DFT results

- MnSn<sub>2</sub>Te<sub>4</sub> [R-3m]: r²SCAN+rVV10 crystallographic density D<sub>x</sub> 6.38 g/cm3, E<sub>hull</sub> (compound itself excluded from the hull) -1 meV atom⁻¹, cohesion energy 3.25 eV atom⁻¹, DOS(E<sub>F</sub>) 0.31 per eV per atom
- Ag<sub>2</sub>CdSnTe<sub>4</sub> [I-42m]: r²SCAN+rVV10 E<sub>form</sub> -0.23 eV atom⁻¹
- Tl2ThTe3 [C2/m], (10-1) surface: r²SCAN+rVV10 surface formation energy 0.40 J/m2
- Fe2Co2Al [R-3m], (0001) surface: r²SCAN surface formation energy 2.74 J/m2
- ordered Sr<sub>0.5</sub>Ca<sub>0.5</sub>O [Pnma]: r²SCAN B<sub>0</sub> 92 GPa
- Si<sub>2</sub>Se [Cmcm]: HSE06 calculated band gap 0.50 eV
- SrPbS<sub>2</sub> [R-3m]: HSE06 calculated band gap 2.46 eV
- Cd2Sb2O7 [Fd-3m]: r²SCAN+rVV10 net magnetization 0.00 μ_B/atom